r2SCAN-D4//ωB97X-D3(BJ) run on gas-phase dissociative electron attachment e⁻ + SiH3(NHMe) → SiH2(NHMe) + H⁻ (remark: not checked against measurements) finished: thermochemical threshold at 0 K = 2.92 eV
ωB97M-V//ωB97X-D3(BJ) run on the gas-phase ion-pair formation e⁻ + TaO → Ta⁺ + O⁻ + e⁻ (remark: not checked against measurements; an atom's spin-orbit lowering may be too small) finished: thermochemical threshold at 0 K = 13.92 eV
ωB97M-V//ωB97X-D3(BJ) run on AgCl⁻ + C2H4 channel of dissociative attachment to AgCl(C2H4) in the gas phase (remark: not checked against measurements) finished: thermochemical threshold at 0 K = -0.36 eV
B2GP-PLYP-D3(BJ)//ωB97X-D3(BJ) run on gas-phase electron-impact dissociative ionization Hf(SiH3)4 + e⁻ → Hf(SiH3)3⁺ (rearranged) + SiH3 + 2e⁻ (remark: not checked against measurements) finished: thermochemical threshold at 0 K = 9.20 eV
B2GP-PLYP-D3(BJ)//ωB97X-D3(BJ) run on dissociative attachment process e + SiF2(NH2) → F + SiF(NH2)⁻ in the gas phase (remark: not checked against measurements) finished: thermochemical threshold at 0 K = 4.88 eV
PBE0-D3(BJ)//ωB97X-D3(BJ) run on gas-phase ion-pair formation e⁻ + PH2(SMe) → PH(SMe)⁺ + H⁻ + e⁻ (remark: not checked against measurements) finished: thermochemical threshold at 0 K = 10.13 eV
PBE0-D3(BJ)//ωB97X-D3(BJ) run on gas-phase dissociative electron attachment e⁻ + Ru(allyl)I → Ru(allyl)⁻ + I (remark: not checked against measurements; a ground state's spin is unsure; lacks the spin-orbit correction) finished: thermochemical threshold at 0 K = 3.00 eV
r2SCAN-D4//ωB97X-D3(BJ) run on the gas-phase dissociative ionization e⁻ + HfO(OH)2 → HfO(OH) + OH⁺ + 2 e⁻ (remark: not checked against measurements) finished: thermochemical threshold at 0 K = 18.02 eV
B2GP-PLYP-D3(BJ)//ωB97X-D3(BJ) run on gas-phase reaction e + ZrCl2(OH) → OH⁺ + ZrCl2 + 2e (remark: not checked against measurements) finished: thermochemical threshold at 0 K = 18.65 eV
ωB97M-V//ωB97X-D3(BJ) run on the gas-phase dissociative electron attachment e⁻ + RuH2Cl → RuHCl⁻ + H (remark: not checked against measurements; a species has a lower, rearranged form) finished: thermochemical threshold at 0 K = 0.21 eV
B2GP-PLYP-D3(BJ)//ωB97X-D3(BJ) run on gas-phase dissociative electron attachment e⁻ + SiEt4 → SiEt3⁻ + C2H5 (remark: not checked against measurements) finished: thermochemical threshold at 0 K = 2.78 eV
CCSD(T)//ωB97X-D3(BJ) run on SiH3O⁺ (rearranged structure) + InCl2⁻ ion-pair channel of electron collisions with InCl2(OSiH3) in the gas phase (remark: not checked against measurements) finished: thermochemical threshold at 0 K = 6.59 eV
CCSD(T)//ωB97X-D3(BJ) run on the gas-phase dissociative electron attachment e⁻ + AgBr → Ag⁻ + Br (remark: not checked against measurements; includes a large, rough spin-orbit shift) finished: thermochemical threshold at 0 K = 1.47 eV
r2SCAN-D4//ωB97X-D3(BJ) run on the gas-phase dissociative electron attachment e⁻ + VCl3(SMe) → VCl2(SMe)⁻ + Cl (remark: not checked against measurements) finished: thermochemical threshold at 0 K = 1.52 eV
B2GP-PLYP-D3(BJ)//ωB97X-D3(BJ) run on gas-phase ion-pair formation e⁻ + SiCl3(Me-amd) → SiCl2(Me-amd)⁺ + Cl⁻ + e⁻, Me-amd: N,N'-dimethylacetamidinato (remark: not checked against measurements) finished: thermochemical threshold at 0 K = 5.87 eV
B2GP-PLYP-D3(BJ)//ωB97X-D3(BJ) run on F⁻ formation from gaseous PtF3 by electron-induced ion-pair dissociation, leaving PtF2⁺ (remark: not checked against measurements) finished: thermochemical threshold at 0 K = 10.26 eV